Simulation summary

Within ωB97X-D3(BJ), the gas-phase silylation Ta((CH3)3CN)(N(CH3)2)3 + SiH2Cl2 → Ta((CH3)3CN)(N(CH3)2)2(SiHCl2) + HN(CH3)2 is found to have a reacting Ta-N bond length in reactant 1 of 2.00 Å, a Mayer bond order in reactant 1 of the Ta–N bond involved in the reaction of 1.06, a Ta partial charge in the first reactant (Hirshfeld scheme) of 0.67 e, a separation between the H and Si atoms of the second reactant's reacting bond of 1.47 Å and a Mayer bond index for the H-Si bond that reacts in the second reactant of 0.94.
N on Se's site in orthorhombic Sb2Se3 (space group Pnma) (on the 4c site with 3 Sb neighbours at a mean 2.87 Å) was studied in r2SCAN+rVV10, where its Bader charge of the N atom in charge state +4 equals -0.99 e, its Bader charge of the N atom in charge state +1 equals -1.51 e and its Bader charge of the N atom in charge state -1 equals -1.51 e.
Ca incorporated on the Zr sublattice next to Cl incorporated on the O sublattice (Ca_Zr–Cl_O) in monoclinic ZrO₂ (space group P2₁/c) (charge -2, spin 1/2, on the O site with 3 Zr at a mean 2.09 Å, about C1 symmetry, nucleus: Zr with 7 O at 2.06 to 2.29 Å, 5.56 Å from the atom with the most spin) was studied in PBEsol on HSE06 geometries, where its Voronoi atomic spin population ρ equals 0.009 electrons.
Within r²SCAN, Al solute at the Σ5(210)[001] STGB in bcc W (1 solute atom per 0.90 nm²) (remark: not checked against measurements) is found to have a surface segregation energy from a substitutional site in bulk W, solute at its most stable site on either fracture surface (negative if bound) of -2.04 eV.
Within HSE06 on r2SCAN geometries, a Ga atom (bonded to 4 O; to 5 O without the defect; 2.86 Å from the defect) at interstitial H (charge +1; as a hydroxyl; nearest metals Ga at 2.4 Å, Ga at 2.4 Å, Ga at 2.4 Å, Ga at 2.5 Å and Ga at 2.9 Å) in amorphous Ga-Zn oxide (Ga:Zn = 5:1) (remark: such values missed their lab check; a learned potential made the glass) is found to have a C_Q (e²qQ/h) of ⁷¹Ga of -7.5 MHz.
F incorporated on the O sublattice next to Zn incorporated on the Al sublattice (F_O–Zn_Al) in alpha-Al₂O₃ (charge +1, spin 1/2, about C1 symmetry, nucleus: O with 3 Al at 1.84 to 1.95 Å and 1 Zn at 1.91 Å, 2.78 Å from the atom with the most spin) was studied in DD-PBE0 on HSE06 geometries, where its ¹⁷O isotropic hyperfine coupling constant equals -4.95 MHz, its uniaxial hyperfine constant b of the oxygen-17 nucleus (A∥ = a + 2b) equals -4.32 MHz, its ¹⁷O C_Q equals 2.64 MHz and its Voronoi atomic spin population ρ equals 0.022 electrons.
Within LAK on r2SCAN geometries, InAlP₂ in the P-4m2 structure with 6.25% substitution of In by Si (6.8×10²⁰ cm⁻³) (ordered alloy, periodically repeated neutral dopants, lattice constants fixed at the undoped r2SCAN values, no SOC) (remark: not checked against measurements) is found to have a computed band gap E_g of the undoped host of 2.322 eV.
initially bare hexagonal La2O3(0001), after adsorbing 0.8 HBr per nm² (1.20 nm² cell) was studied in r2SCAN+rVV10, where its mean net atomic charge (Bader) of added Br with 1 La neighbors equals -0.77 e and its mean bonded Br-La interatomic distance, added Br attached to 1 La equals 3.144 Å.
An O atom (bonded to 2 Ga and 1 Zn; 2.73 Å from the defect) at interstitial H (charge +1; as a hydroxyl; nearest metals Ga at 2.4 Å, Zn at 2.5 Å, Zn at 2.6 Å, Ga at 2.8 Å and Ga at 3.1 Å) in amorphous Ga-Zn oxide (Ga:Zn = 2:1) was studied in r²SCAN (remark: not checked against measurements; a learned potential made the glass; without the cell's charged background, about 0.2 eV higher per unit of positive charge; with the core hole its sign may differ), where its ΔE_B(O 1s, initial state) with respect to the pristine-film O average equals -0.02 eV and its initial-state O 1s core-level binding energy shift relative to the same atom in the defect-free structure equals 0.13 eV.
A Zn atom (bonded to 4 O; 3.83 Å from the defect) at interstitial H (charge +1; as a hydroxyl; nearest metals Zn at 2.4 Å, Zn at 2.4 Å, Zn at 2.6 Å, Zn at 2.6 Å and In at 2.6 Å) in a-In-Zn-O (cation ratio In:Zn = 1:3) was studied in LAK on r2SCAN geometries (remark: such values missed their lab check; a learned potential made the glass), where its ⁶⁷Zn NQCC (C_Q) equals 16.2 MHz.
the cleavage of the Y–O bond by HF in water for the YF₂(H₂O)-OY(OH)₂(H₂O) cluster model of Y₂O₃ (explicit solvation by 3 further H2O, 1 mol dm⁻³ etchant, mechanism in which the metal first coordinates the new ligand) was studied in ωB97M-V/SMD//B3LYP-D4 (remark: this method missed its lab check; includes the metal's uptake of water; the metal may hold too few waters; forms with a further bridge, which can be much lower, were left out), where its G_rel of the intermediate after coordination of a new non-water ligand to the metal and before bond cleavage (25 °C, reference: separated reactants) equals -133.2 kJ mol⁻¹, its ΔG of TS2 vs. separated reactants (Y–O cleavage, 25 °C) equals -97.1 kJ mol⁻¹ and its free energy of the product complex with respect to the isolated reactants at 25 °C equals -101.2 kJ mol⁻¹.
the F interstitial at the (101) twin boundary of MnP-type NiSi (solute concentration per unit boundary area: 0.99 nm⁻²) was studied in r2SCAN + Landauer transport (remark: this method missed its lab check on pure metals' clean boundaries; a lower structure may exist; may not be converged), where its additional specific resistance due to the solute equals 0.28 fΩ m².